Computed values

- LaAlTe₂ in Pm, monoclinic: r2SCAN+rVV10 and r2SCAN C11 77.5 GPa, C12 39.2 GPa, C13 32.8 GPa, C22 91.2 GPa, C23 31.2 GPa, C33 106 GPa
- LaAuGe in P63mc: r2SCAN + spin-orbit coupling (remark: The undoped crystal's own electrons and holes change the coefficient by 10 μV/K or more up to 10²⁰ per cm³ at 300 K, up to 10²⁰ at 600 K and up to 10²¹ at 900 K, and the second set's often at heavier doping and lower temperature too. Those values, of which some even have their sign reversed, hang on the overlap, and on giving electrons and holes the same relaxation time. r2SCAN can close a real gap) undoped electrical conductivity over relaxation time along the a axis at 300 K 68 ×10¹⁸ per Ω m s, undoped electrical conductivity over relaxation time along the a axis at 600 K 70 ×10¹⁸ per Ω m s, undoped electrical conductivity over relaxation time along the a axis at 900 K 74 ×10¹⁸ per Ω m s, intrinsic σ/τ along c at 300 K 19 ×10¹⁸ per Ω m s, intrinsic σ/τ along c at 600 K 22 ×10¹⁸ per Ω m s, intrinsic σ/τ along c at 900 K 25 ×10¹⁸ per Ω m s
- Ba₂AlTe₄ in P2₁/m, monoclinic, mobile holes (h⁺): r2SCAN + spin-orbit coupling (remark: The undoped crystal's own electrons and holes change the coefficient by 10 μV/K or more up to 10²⁰ per cm³ at 300 K, up to 10²¹ at 600 K and up to 10²¹ at 900 K, and the second set's often at heavier doping and lower temperature too. Those values, of which some even have their sign reversed, hang on the overlap, and on giving electrons and holes the same relaxation time. r2SCAN can close a real gap. HSE06 gives these bands no gap) 600 K Seebeck coefficient when doped to 1e+18 carriers per cubic centimeter 0 μV/K, 600 K Seebeck coefficient when doped to 1e+19 carriers per cubic centimeter 0 μV/K, 600 K Seebeck coefficient when doped to 1e+20 carriers per cubic centimeter 0 μV/K, 600 K Seebeck coefficient when doped to 1e+21 carriers per cubic centimeter -5 μV/K
- Mg₃Ni₃MnO₈ in R3̄m, rhombohedral: r2SCAN+U average frequency weighted by the Mg partial VDOS 337 cm-1, average frequency weighted by the Ni partial VDOS 227 cm-1, average frequency weighted by the Mn partial VDOS 361 cm-1, average frequency weighted by the O partial VDOS 458 cm-1
- La₂MnAgAs₂O₂ in P4̄m2, tetragonal, calculated at 600 K: r²SCAN wavenumber below which modes carry 50% of the heat in a polycrystal with 100 nm grains 76 cm-1, wavenumber below which modes carry 90% of the heat in a polycrystal with 100 nm grains 376 cm-1
- Hf5Te4 in I4/m, at 300 K: r²SCAN (remark: metallic, and in good metals electrons carry most of the heat; the lattice part leaves out scattering by electrons, so may be too high) electronic thermal conductivity at 300 K from the Wiedemann–Franz law (PBEsol) 12 W/m·K, intragrain lattice thermal conductivity along a for a grain size of 100 nm 1.9 W/m·K, κL along b in a single 100 nm grain 1.9 W/m·K, κL along c in a single 100 nm grain 3.4 W/m·K
- wurtz-stannite Cu₂CdSiSe₄, electrons as charge carriers: r2SCAN + spin-orbit coupling (remark: The undoped crystal's own electrons and holes change the coefficient by 10 μV/K or more up to 10¹⁸ per cm³ at 900 K, and the second set's often at heavier doping and lower temperature too. Those values hang on the gap, and on giving electrons and holes the same relaxation time. r2SCAN usually makes a gap too narrow. HSE06 gives these bands a gap of 1.53 eV) highest power factor normalised by the relaxation time at 300 K 1.3 ×10¹⁰ W/(m K² s), highest power factor normalised by the relaxation time at 600 K 3.7 ×10¹⁰ W/(m K² s), highest power factor normalised by the relaxation time at 900 K 7.0 ×10¹⁰ W/(m K² s)
- ScAlSe₃ in Ama2, orthorhombic: r2SCAN + spin-orbit coupling intrinsic Saa(900 K) 135 μV/K, intrinsic b-axis thermopower at 900 K 1027 μV/K, thermoelectric power of the undoped crystal parallel to the c axis at 900 K 154 μV/K